According to MACE-MPA-0 (machine-learned potential), La2Te2S (space group R-3m) (remark: doubtful: it includes the strain energy of another functional's geometry) has a formation energy of -1.6 eV/atom. At the HSE06+D3(BJ) level, Mg2In2Se3Te2 (space group P-3m1) shows a calculated band gap of 1.9 eV. According to HSE03, B3Al2As4Sb (space group R3m) has a volume of 18 Å³/atom. At the DFT-PBEsol level, CsBaSb (space group P4/nmm) shows an elastic constant C33 of 25.98 GPa, an elastic constant C44 of 4.51 GPa, a Poisson's ratio (Hill average) of 0.324, a longitudinal speed of sound in a polycrystal of 2.414 km/s, a transverse speed of sound in a polycrystal of 1.232 km/s and an elastic Debye temperature of 110.3 K. According to PET-OMAD-S (machine-learned potential), La4Lu2O9 (space group P3m1) (remark: doubtful: it relaxed to a cell whose proportions differ from the given one's by over 8%) has an elastic constant C44 of 127.6 GPa, a Poisson's ratio (Hill average) of 0.189, a longitudinal speed of sound in a polycrystal of 6.172 km/s, a transverse speed of sound in a polycrystal of 3.824 km/s and an elastic Debye temperature of 510.4 K. At the DFT (LDA) level, InB4N2As3 (space group R3m) (remark: doubtful: it includes the strain energy of another functional's geometry) shows a formation energy of -0.1 eV/atom. At the LDA (VWN) level, RuCuIr2 (space group Fm-3m) shows a density of states within about 0.2 eV of the Fermi level of 1.631 states/eV per atom, a mean Fermi velocity of 1.916 10⁵ m/s, a spin polarisation near the Fermi level of -6.27 % and a largest spin moment on one atom of 0.728 μB. At the PET-MAD-S 1.6 (machine-learned potential) level, Cs2PbF6 (space group P-3m1) (remark: without LO-TO splitting) shows a highest zone-center phonon of 502 cm-1. According to DFT-PBEsol, BaIrNiCu (space group R3m) has a resistivity at 300 K of 23 μΩ cm. At the DFT-HSE06 level, Sr3BeN2O (space group P4/mmm) shows a calculated band gap of 2.1 eV. According to DFT (LDA), ordered Mg0.5Zn0.5CuGa (space group P-3m1) has a density of states within about 0.2 eV of the Fermi level of 0.257 states/eV per atom. At the MACE-MPA-0 (machine-learned potential) level, Ag3SbO4 (space group R3c) (remark: doubtful) shows an elastic constant C44 of 12.67 GPa, a Poisson's ratio (Hill average) of 0.444, a longitudinal speed of sound in a polycrystal of 3.562 km/s, a transverse speed of sound in a polycrystal of 1.133 km/s and an elastic Debye temperature of 152.4 K. At the DFT-PBEsol level, Ta4Au (space group I4/m) (-1% biaxial strain in the (110) plane) (remark: without LO-TO splitting) shows a highest zone-center phonon of 186 cm-1. At the AM05 level, BaRuSb (space group P4/nmm) shows a volume of 27 Å³/atom. According to r2SCAN+D3(BJ), In2Ga4TeS3Se2 (space group Cm) has an electron effective mass of 0.29 m_e. According to PET-OMAD-S (machine-learned potential), WCu5 (space group P-62m) has a bulk modulus of 180 GPa.